Computed values

According to PET-OMAD-S (machine-learned potential), CuGaBTe4 (I-4) (uniaxially strained by -2% along [001]) has a mean atomic volume of 25 Å^3/atom.